First-principles data

r2SCAN meta-GGA run on low-density a-InGaZnO₄ (ρ = 5.24 g/cm³), O atom (neighbours Zn at 2.07 Å (which has 4 O), Zn at 2.07 Å (4 O), In at 2.09 Å (4 O), In at 2.21 Å (5 O); 2.73 Å from the defect) at an O vacancy (charge +2; the missing O was bonded to 2 In, 1 Ga and 1 Zn; nearest metals Zn at 1.9 Å, Ga at 2.0 Å, In at 2.3 Å, In at 3.1 Å and In at 3.6 Å) (remark: such values missed their lab check; a learned potential made the glass; includes a lasting rearrangement of the glass; the sign means little, as η is near 1) finished: oxygen-17 quadrupolar coupling C_Q = -2.37 MHz, quadrupole asymmetry parameter η = 0.96
HSE06 on r2SCAN geometries run on amorphous oxide with a metal composition of In:Ga:Zn = 10:1:1, O atom (bonded to 2 In and 1 Ga; 2.65 Å from the defect) at interstitial H (charge +1; as a hydroxyl; nearest metals In at 2.5 Å, In at 2.6 Å, Zn at 2.8 Å, In at 3.1 Å and Ga at 3.3 Å) (remark: such values missed their lab check; a learned potential made the glass; the sign means little, as η is near 1) finished: oxygen-17 quadrupolar coupling C_Q = 4.99 MHz
LAK on r2SCAN geometries run on amorphous oxide with a metal composition of In:Ga:Zn = 3:1:2, O atom (bonded to 2 In, 1 Ga and 1 Zn; 3.10 Å from the defect) at an O vacancy (charge +2; the missing O was bonded to 1 In and 2 Zn; nearest metals Zn at 2.2 Å, In at 2.6 Å, Zn at 2.9 Å, Zn at 3.2 Å and In at 3.2 Å) (remark: such values missed their lab check; a learned potential made the glass) finished: oxygen-17 quadrupolar coupling C_Q = -1.57 MHz
r2SCAN with semicore states run on amorphous oxide with a metal composition of In:Ga:Zn = 5:1:6, O atom (bonded to 3 In at 2.03 to 2.23 Å), melt-quench model no. 2, without defects (remark: such values missed their lab check; a learned potential made the glass) finished: oxygen-17 quadrupolar coupling C_Q = 5.39 MHz